Computed values

With optB88-vdW, we obtain for Cr$_{2}$NiO$_{3}$ (space group P-3m1) a magnetic moment of 0.00 μB per atom.